First-principles data

We ran HSE on HfSnO4 (space group Pnc2) and found that its calculated band gap is 4.88 eV.

We ran LDA (VWN) on hexagonal pentaniobium trisilicide and found that its density of states within about 0.4 eV of the Fermi level is 0.724 states/eV per atom.

We ran GGA-PBEsol on Ru_Cu in L12 PdCu3 (space group Pm-3m) (site fraction 1/24) (remark: doubtful) and found that its net spin moment of the cell is 0.796 μB.

When neutral V_P in InGaAl2P4 (space group I-4) (32-atom supercell, referenced to the pure elements) is calculated with TM (remark: doubtful: it includes the strain energy of another functional's geometry), the defect formation energy is 3.42 eV.

We ran HSE on Zr2Al2Si2C5 (space group R-3m) and found that its elastic constant C33 is 320.7 GPa, its elastic constant C44 is 162.4 GPa and its Poisson's ratio (Hill average) is 0.209.

When ordered TiIn0.5Ga0.5 (space group P4/mmm) is calculated with r²SCAN, the volume is 17.2 Å³ per atom.

When ordered SnSe0.25S0.75 (space group P1) is calculated with rev-vdW-DF2, the volume is 25.2 Å³ per atom.

When Pb substituting for Sr (10-fold site) in Sr4OCl6 (space group P63mc) (1 in 16) is calculated with PET-OMat-S (machine-learned potential), the substitution energy is 3.75 eV.

We ran LDA on the TiNiAl2(1 1 0) surface (space group P4/mmm) (10.0-Å-thick slab) (remark: doubtful: it includes the strain energy of another functional's geometry) and found that its surface energy is 2.02 J/m².

When Si substituting for Al in low-cristobalite AlPO4 (space group C2221) (1 in 4) is calculated with GGA-PBEsol, the substitution energy is 4.52 eV.

We ran HSE on neutral V_Ti (site 2 of 2) in Ti4GaAlN2 (space group P-6m2) (32-atom supercell, referenced to the pure elements) (remark: doubtful: it includes the strain energy of another functional's geometry) and found that its defect formation energy is 3.33 eV.

We ran HSE06+D3(BJ) on ZrTaSe4 (space group P-3m1) and found that its density of states within about 0.4 eV of the Fermi level is 0.284 states/eV per atom.

We ran SevenNet-l3i5 (machine-learned potential) on S_O (4-fold site) in orthorhombic perovskite YGaO3 (site fraction 1/24) and found that its substitution energy is 3.86 eV.

When Cu3SnO4 (space group I4mm) is calculated with rev-vdW-DF2, the density of states within about 0.4 eV of the Fermi level is 0.499 states/eV per atom, the spin polarisation near the Fermi level is -3.05 % and the largest spin moment on one atom is 0.386 μB.

When the SrMgPd2(10-10) surface (space group R-3m) (7.8-Å-thick slab) is calculated with BEEF-vdW (remark: doubtful), the density of states within about 0.2 eV of the Fermi level is 0.529 states/eV per atom.

We ran optPBE-vdW on CuAu-ordered copper indium disulfide and found that its reflectance at 589 nm is 25.28 %, its refractive index at 589 nm is 2.741, its extinction coefficient at 589 nm is 0.824, its refractive index at 193 nm is 1.998 and its extinction coefficient at 193 nm is 1.546. Experimentally, CuInS2 (chalcopyrite, I-42d) has a refractive index of 2.6.

We ran r²SCAN on Sn_Bi (9-fold site) in Sr2Bi3 (space group C2/m) (site fraction 1/15) and found that its density of states within about 0.4 eV of the Fermi level is 0.383 states/eV per atom.

We ran r²SCAN on MgZr3Sc3Sn (space group Pm) and found that its density is 5.028 g/cm³, its mean distance to the nearest neighbour is 3.118 Å, its lattice constant a is 6.329 Å, its lattice constant b is 5.188 Å, its lattice constant c is 6.376 Å and its β of the conventional cell is 119.5 °.

When the VFeGa(1 1 0) surface (space group I4mm) (6.0-Å-thick slab) is calculated with HSE (remark: doubtful: it includes the strain energy of another functional's geometry), the surface energy is 1.90 J/m².

When Bi_Se (site 1 of 3) in TaW3Se6Te2 (space group Pmm2) (8.33% Bi-doped) is calculated with rVV10, the density of states within about 0.4 eV of the Fermi level is 0.482 states/eV per atom.

When Ru_Fe (site 3 of 4) in MnFe9Pt2 (space group P4/mmm) (site fraction 1/36) is calculated with GGA-PBEsol (remark: doubtful), the lattice constant a is 3.585 Å, the lattice constant c is 10.87 Å, the mean distance from the doped site to its 12 nearest neighbours is 2.526 Å and the change in volume per atom is 0.803 %.

When a two-dimensional crystal of SnSSe (space group C2/m) (1L nanosheet) is calculated with PBEsol+D3(BJ), the ionization potential is 6.10 eV.

When RbNaCdTeSe (space group Ama2) is calculated with vdW-DF-cx, the energy of mixing from RbNaCdTe2 and RbNaCdSe2 in the P2/m structure is 4.544 meV/atom.

When a two-dimensional crystal of TiSn2S6 is calculated with LDA, the electron affinity is 6.52 eV.